Computed values

Calculations on Te-site-doped 2H-MoTe2 (P63/mmc) with an atomic ratio As/(Te + As) of 1% (2.6×10²⁰ cm⁻³) (bulk layered structure, periodically repeated neutral impurities, r2SCAN+rVV10 lattice of the pure host, spin-orbit coupling not included) with LAK on r2SCAN+rVV10 geometries (remark: the same calculation in HSE06 missed its lab check) yield a calculated host band gap change from the same number of free holes alone (jellium countercharge, no dopant atoms) of 0.000 eV.

With HSE06 on r2SCAN geometries, we obtain for an O atom (bonded to 3 Ga; 3.99 Å from the defect) at an O vacancy (charge 0; the missing O was bonded to 3 Ga; nearest metals Ga at 1.3 Å, Ga at 1.8 Å, Ga at 2.9 Å, Zn at 3.4 Å and Ga at 3.5 Å) in amorphous gallium-zinc oxide (2:1 Ga:Zn) (remark: such values missed their lab check; a learned potential made the glass; includes a lasting rearrangement of the glass) a ¹⁷O quadrupolar coupling constant C_Q of 6.13 MHz.

Calculations on the band of the O-H stretch of hydrogen-bonded OH bonded to Ta (one mode per cell) at the reacting site before the step Ta-O-H* + HfCl4 → Ta-O-HfCl3* + HCl (earlier: TaCl5 binds at O-H and loses Cl as HCl, then H2O replaces the grafted group's Cl with OH, releasing HCl (four times)) on (101)-oriented alpha-cristobalite SiO2 with 4.9 Q3 Si-OH surface sites per nm² (in-plane cell area of 1.6 nm²) with GGA-PBEsol (remark: not checked against measurements; rough, from few k-points) yield an IR band intensity per simulation cell (sum over both field directions parallel to the surface) of 2100 km/mol.

Calculations on an In atom (bonded to 5 O; 2.23 Å from the defect) at an O vacancy holding two H (charge +2; as one H on metal and a hydroxyl; the missing O was bonded to 1 In and 2 Zn; nearest metals Zn at 1.9 Å, Zn at 2.0 Å, In at 2.2 Å, Zn at 2.7 Å and Zn at 3.1 Å) in amorphous In-Ga-Zn oxide (In:Ga:Zn = 5:1:6) with HSE06 on r2SCAN geometries (remark: such values missed their lab check, which had only other elements; a learned potential made the glass) yield a ¹¹⁵In C_Q of -335 MHz.

Calculations on diffusion of the interstitial Cu along the Σ17 (410)[001] symmetric tilt grain boundary in rock-salt TiN with r²SCAN (remark: not checked against measurements; not relaxed in its magnetic state) yield an energy change on moving the defect from bulk TiN to the boundary (negative if energetically favourable) of -7.25 eV.

Calculations on WF6/diamond(100)-2×1 (bare, symmetric dimers) (0.99 intact molecules per nm²) with r2SCAN+rVV10 (remark: this method missed its lab check; a lower magnetic state wasn't used; at best metastable, as a reacted form is lower in r2SCAN+rVV10) yield a ΔE_ads (negative means binding) of -0.41 eV.

Calculations on the reaction Si3H8* → SiH3SiH2SiH2* + H* on Si-terminated NiSi2(111) precovered with 5.2 CH2CHCH2 per nm² (1.15 nm² cell) with RPBE//rev-vdW-DF2 (remark: not checked against measurements; the surface itself rearranges; the layer has a lower arrangement that the search missed; the search may have missed a lower arrangement of the layer) yield a ΔE of reaction with adsorbates at infinite separation of 0.57 eV.

With r²SCAN, we obtain for an O atom (bonded to 4 Zn at 1.93 to 2.01 Å) in amorphous gallium-zinc oxide (1:5 Ga:Zn) (defect-free, melt-quenched sample 7) (remark: such values missed their lab check; a learned potential made the glass) a ¹⁷O quadrupolar coupling constant C_Q of -2.85 MHz and a quadrupolar asymmetry of 0.69.

With HISS, we obtain for interstitial H in amorphous In-Sn-Zn oxide (In:Sn:Zn = 4:1:1) (mean over samples, Fermi level at the conduction band minimum, against ½H2) (remark: a learned potential made the glass; the activation energy is too high, to judge by measurements on In-Ga-Zn oxides) an E_f + E_m (lowest formation energy, long-range migration barrier), q = +1 of 0.13 eV.

With rev-vdW-DF2, we obtain for an ordered monolayer of the carboxylic acid C12H25NO2 (R-COOH → RCOO* + H*, R = 11-aminoundecyl, H* on a surface anion) on bare GaN(10-10) surface (Γ = 2.43 molecules nm⁻², 2/cell) a gauche defect count of the molecular tails of 0 per cell, a mean count of surface attachment bonds of 2 per molecule and an average O(molecule)–Ga(surface) bond distance of 1.99 Å.

Calculations on an O atom (neighbours Ga at 1.80 Å (which has 3 O), Ga at 1.82 Å (4 O); 3.53 Å from the defect) at an O vacancy holding one H (charge 0; as H on metal; the missing O was bonded to 3 Ga; nearest metals Ga at 1.8 Å, Ga at 1.9 Å, Ga at 2.5 Å, Ga at 3.0 Å and Zn at 3.0 Å) in amorphous gallium-zinc oxide (5:1 Ga:Zn) with LAK on r2SCAN geometries (remark: not checked against measurements; a learned potential made the glass; this form is never the stable one in HSE06) yield a ¹⁷O a_iso of -46.7 MHz, a ¹⁷O HFC tensor principal value of least magnitude of -19.9 MHz, a principal ¹⁷O hyperfine coupling constant of intermediate magnitude of -20.8 MHz and a ¹⁷O hyperfine principal value (largest in magnitude) of -99.6 MHz.

Calculations on a metal with a share of the trapped electrons at an O vacancy (charge 0) in amorphous oxide with a metal composition of In:Ga:Zn = 5:1:3 with HSE06 on r2SCAN geometries (remark: such values missed their lab check; a learned potential made the glass) yield a ⁷¹Ga nuclear quadrupole coupling constant C_Q (mean absolute value, 5 sites with Ga in that position) of 18.3 MHz, a minimum magnitude of C_Q(⁷¹Ga) over 5 such Ga sites of 13.3 MHz, a maximum absolute ⁷¹Ga quadrupolar coupling constant C_Q among 5 sites where that atom is Ga of 28.0 MHz and a site-to-site variation (1σ) in the magnitude of the ⁷¹Ga nuclear quadrupole coupling constant C_Q among 5 gallium sites of 5.8 MHz.